Computed values

## polar Pca2₁ HfO2 with cation-site fractions of 3.12% La and 3.12% P, zero pressure, one Hf30LaPO64 SQS
r2SCAN meta-GGA results
remark: not checked against measurements
Hill bulk modulus, B_H: 198 GPa
Hill-averaged shear modulus: 100 GPa

## F-terminated amorphous SiO2 (4.1 F nm⁻²), O atom (bonded to C and Hf; one of 3 alike) of intact adsorbed Hf(OMe)4, surface concentration Γ = 0.69 nm⁻²
PBEsol ΔSCF on r2SCAN+rVV10 geometries results
remark: not checked against measurements; one small patch, and a learned potential made the glass; the surface is metastable, as it has a lower form; at best metastable, as a reacted form is lower
O 1s core-level shift with respect to O bound to C and Hf in gaseous hafnium tetramethoxide: 0.66 eV

## O vacancy near the amorphous SiO2/β-Ga2O3(010) interface, β-Ga2O3 side of interface 1, 3.7 Å deep, site bound to 3 Ga atoms
TASK results
remark: one site in one model; the same calculation in HSE06 missed its lab check
charge transition level (CTL) +2/0 with the β-Ga2O3 VBM set to zero: 2.28 eV

## ordered Hf0.5Zr0.5O2 (Pc, no. 7), pair made of a Sc dopant on a Hf site and a Ga dopant on a Hf site (ScHf–GaHf), polar orthorhombic phase, Hf and Zr in alternate (001) planes, charge -1, spin 1/2, about C1 symmetry, nucleus: Zr with 7 O at 2.02 to 2.34 Å, 2.34 Å from the atom with the most spin
HSE06 hybrid DFT results
remark: this charge is never the stable one
⁹¹Zr quadrupole coupling constant C_Q: -45.4 MHz
η_Q: 0.44
Voronoi spin population of the atom: -0.007 electrons
s contribution to the site's PAW-sphere spin magnetisation: -0.001 electrons
atomic d spin population ρ_d (PAW sphere): -0.006 electrons

## a-In–Ga–Zn–O with cation ratio In:Ga:Zn = 2:1:3, O atom (bonded to 1 Ga and 3 Zn at 1.87 to 2.10 Å), undefected host, quenched structure no. 3
LAK on r2SCAN geometries results
remark: such values missed their lab check; a learned potential made the glass
¹⁷O NMR quadrupolar coupling parameter C_Q: -2.55 MHz

## oxidative attack of H2O2 on the Si–Ge bond of the SiH2(GeH3)–GeH3 cluster model of SiGe in water, etchant 1 mol dm⁻³, 1 additional explicit solvent water, single-step oxidation
ωB97M-V/SMD//B3LYP-D4 results
remark: this method missed its lab check; ωB97M-V's barriers for Ge and SiGe are far above those from measured etch rates
free energy of activation ΔG_act (25 °C, max. rise from reactants or any prior minimum): 139.7 kJ/mol
decadic logarithm of the Eyring–Polanyi rate per bond in s⁻¹ at 25 °C with etchant at 1 mol dm⁻³: -11.7
base-10 logarithm of the second-order rate constant per bond in L/(mol·s) from the Eyring equation at 25 °C and infinite dilution: -11.7

## In substituting for Hf near the a-HfO2/a-InGaZnO4 interface, interface 1, depth 5.7 Å into a-HfO2, 7 oxygen neighbors
HISS results
remark: one site in one model; involves a charge at which the stack's own anions bond to each other; not converged with the cell's size; the same calculation in HSE06 missed its lab check
E(+1/-1) − E_V, with E_V of amorphous InGaZnO4: 2.31 eV

## (0001) face of bare rhenium, ordered monolayer of the phosphonic acid C6H7O3P (R-PO(OH)2 → RPO3H* + ½ H2, R = phenyl), 2-molecule cell, 3.81 molecules/nm²
optB88-vdW on rev-vdW-DF2 geometries results
remark: this kind of calculation missed its lab check; such changes were mostly too negative; noisy by about 0.05 eV
work function change upon coating: -2.59 eV

## aqueous acid attack by H3O⁺ on cluster-modeled In2O3 (InF2(H2O)-OIn(OH)2(H2O)) with hydrolytic In-O bond rupture, hydrolysis reaction, 3 additional explicit waters, etchant concentration 1 mol/L
ωB97M-V/SMD//B3LYP-D4 results
remark: this method missed its lab check; the metal has fewer neighbors than in many solids, so may react far more easily than its film; the metal may hold too few waters; ωB97M-V's barriers on metals are below measured ones; forms with a further bridge, which can be much lower, were left out
free energy of activation ΔG_act (25 °C, max. rise from reactants or any prior minimum): 49.4 kJ/mol
decadic logarithm of the Eyring–Polanyi rate per bond in s⁻¹ at 25 °C with etchant at 1 mol dm⁻³: 4.1

## diamond cubic elemental silicon, pair made of a substitutional Zn dopant and a substitutional As dopant (ZnSi–AsSi), spin-polarized, total moment 1 μB at charge state 0 and 0 μB at charge state -1
DD-r2SCAN results
remark: such values missed their lab check
emission bandwidth at 0 K for electron capture by a center of charge 0: 0.14 eV
photoluminescence linewidth at 0 K for recombination of a valence-band hole with the defect in charge state -1: 0.06 eV

## 2H-molybdenum(IV) telluride (P63/mmc, no. 194), Ir dopant on a Mo site (IrMo)
HSE06 hybrid DFT results
remark: spin-orbit coupling matters here, and is left out; less sure for a partly filled d or f shell
(+/0) thermodynamic transition level above the valence band edge: 0.35 eV
(+/0) thermodynamic transition level below the conduction band edge: 0.86 eV
(0/-) thermodynamic transition level above the valence band edge: 0.82 eV
(0/-) thermodynamic transition level below the conduction band edge: 0.39 eV

## polar orthorhombic (Pca21) ZrO2 with Nd on 6.25% of the cation sites and compensating vacancies on 1.56% of the O sites, clamped to the polar phase's (001) plane at 0% biaxial strain, in its own lowest orientation, one quasi-random Zr30Nd2O63 cell
HSE06 on r2SCAN+rVV10 geometries results
remark: not checked against measurements
energy relative to the polar orthorhombic Pca2_1 film: 0.0 meV per formula unit

## NiSi2 (Fm-3m), C trapped at a vacancy of Ni, C next to 4 Si
r2SCAN meta-GGA results
remark: not checked against measurements
binding energy E_b between the vacancy and the C interstitial (zero-point vibrations omitted, positive if binding is favourable): 1.58 eV
ZPE-corrected binding energy of interstitial carbon to the vacancy (positive for attraction): 1.58 eV

## TiO2-terminated tetragonal SrTiO3(001), initially clean, with 2.5 HBr nm⁻² adsorbed, reaction HBr(g) → HBr(surface, split or whole), 1.21 nm² slab cell
HSE06//r2SCAN+rVV10 results
remark: not checked against measurements; a rebuilt layer, which a real surface needn't reach
mean reaction energy between zero coverage and this coverage: -1.67 eV
incremental reaction energy, averaged from 0.8 per nm² up to this coverage: -1.61 eV

## H-covered 3C-SiC(001)-2×1, reaction Al(CH3)3(g) + H* → Al(CH3)2* + CH4(g) (exchange with a surface group; the two bonds swap partners) at a surface Si atom, 1.52 nm² cell
HSE06-D3(BJ)//r2SCAN+rVV10 results
remark: not checked against measurements
E_ads before reaction (negative = bound): -0.63 eV
ΔE_rxn from the separated reactants to the separated products: -0.76 eV
reaction energy from separated reactants to adsorbed products, before desorption: -0.95 eV
energy required to desorb the gaseous product: 0.19 eV

## a-In–Ga–Zn–O with cation ratio In:Ga:Zn = 1:4:1, O atom (neighbours Ga at 1.90 Å (which has 4 O), Zn at 1.99 Å (3 O), Zn at 2.12 Å (4 O), Ga at 2.34 Å (4 O); 2.42 Å from the defect) at an O vacancy (charge +1; the missing O was bonded to 2 Ga and 1 Zn; nearest metals Ga at 1.7 Å, Zn at 1.7 Å, Ga at 2.9 Å, Ga at 3.1 Å and Ga at 3.3 Å)
HSE06 on r2SCAN geometries results
remark: not checked against measurements; a learned potential made the glass; this form is never the stable one in HSE06
one-third of the trace of the ¹⁷O hyperfine tensor: -154 MHz
smallest-magnitude ¹⁷O A-tensor principal component: -131 MHz
principal ¹⁷O hyperfine coupling constant of intermediate magnitude: -131 MHz
largest-magnitude principal value of the ¹⁷O hyperfine tensor: -199 MHz